Computed values

The (010) surface of CrPtNi3 in C2/m (5.4 Å film) was studied in hybrid DFT (HSE06), where its DOS within ~0.2 eV of EF equals 0.672 states/eV per atom.
The (001) surface of BaCaSb in P4/nmm (17.6 Å film) was studied in r2SCAN+SOC, where its DOS within ~0.2 eV of EF equals 1.634 states/eV per atom.
A (11-20) slab of Ge3C (parent-cubic {110} orientation, thickness of about 7 Å, with replacement of the outermost germanium by silicon) was studied in DFT (PBEsol), where its DOS within ~0.2 eV of EF equals 0.431 states/eV per atom.
AlBiS2 in R-3m was studied in mBEEF, where its DOS within ~0.2 eV of EF equals 0.112 states/eV per atom.